[HSE06+D3(BJ)] Sb4Te4I3Cl in No. 8: calculated direct band gap = 1.055 eV